DFT results

At the r²SCAN level, the 119Sn Mössbauer spectrum of ScAl2Sn [I4/mmm] shows an isomer shift against CaSnO3 or SnO2 (Sn) of 2.16 mm/s, a quadrupole splitting (Sn) of -1.96 mm/s, a field gradient Vzz (Sn) of 23.7 ×10²¹ V/m² and a field gradient's asymmetry (Sn) of 0.00.
At the r²SCAN level, SmAlO3 [Pnma] shows an electron density of states mass of 0.87 m_e, an effective density of conduction states at 300 K of 2e+19 per cm³, a distance to the next conduction band of 0.55 eV, a hole mass of 2.2 m_e, a hole density of states mass of 4.7 m_e and an effective density of valence states at 300 K of 2.6e+20 per cm³.